| compound | system | theory | remark | adsorption energy before reaction (negative if bound) [eV] | E(separated products) − E(separated reactants) [eV] | E(adsorbed products) − E(separated reactants), before desorption [eV] | desorption energy of the gaseous product [eV] |
|---|---|---|---|---|---|---|---|
| Si(100)-(2×1) with one OH and one H per dimer, all OH on the same side of the dimer row | reaction O-H* + MoO2Cl2 → O-MoO2Cl* + HCl (first ligand exchange), 1.18 nm² cell | HSE06-D3(BJ)//r2SCAN+rVV10 | not checked against measurements | -1.05 | -0.33 | -0.46 | 0.12 |